Simulation summary

Q: What does LC-ωPBE give for a N3≡Ga• dangling bond near the Si₃N₄/Al₀.₂₅Ga₀.₇₅N polar-face interfaces (0.6 Å into the Al0.25Ga0.75N from interface 1, the metal face, (0001), of Al0.25Ga0.75N against Si3N4, total charge 0, reaction: among the atoms of Ga• + HF, a step that breaks Al-H and N-H and forms H-H) (remark: one path at one site in one model; a more direct path may be much lower; a carrier stays in the bands, so the reacting atoms have another charge; not checked against measurements)?
A: The forward reaction barrier is 1.04 eV and the reverse energy barrier is 0.13 eV.

Q: What does LDA give for scandium-doped wurtzite AlN (8.33% of cation sites) ((0001) film biaxially strained by -1%, one Al₄₄Sc₄N₄₈ SQS, P reversal in 48 f.u., lowest path found, path unconstrained) (remark: not checked against measurements)?
A: The energy barrier to polarisation reversal, ΔEb is 88.0 meV per formula unit.

Task: estimate the r²SCAN-D4/SMD//B3LYP-D4 result for the aqueous cleavage of the Si-Cl bond of Si(SiH3)3-Cl (a cluster model of silicon after a halogen's etch) by F⁻ (1 further explicit water, etchant at 1 mol/L, associative path) (remark: this method missed its lab check; with so few waters the separated reactants lie too high, so the etchant seems too reactive).
Answer: ΔG of the reactant complex vs. separated reactants (25 °C) 19.0 kJ mol⁻¹, Gibbs free energy of the intermediate (adduct) relative to the separated reactants at 25 °C -61.0 kJ mol⁻¹ and G_rel of the product complex (25 °C, reference: infinitely separated reactants) -66.8 kJ mol⁻¹

Q: What does RPBE//r²SCAN+rVV10 give for the reaction SiH4 → SiH3* + H* (dissociative adsorption) on TiN(100) clean surface (periodic surface cell, 1.16 nm²) (remark: not checked against measurements; its electronic state is in doubt)?
A: The reactant adsorption energy (negative if bound) is 0.29 eV and the reaction energy ΔE, separated reactants → product is 0.53 eV.